Calculated properties

Hf4Sr2PbBaO12 (P4/mmm) by DFT (r2SCAN) (remark: doubtful: the cell and its end members may not have kept one structure) => BaSrHf2O6–PbSrHf2O6 mixing energy (P4/mmm endmembers as reference) -0.131 meV/atom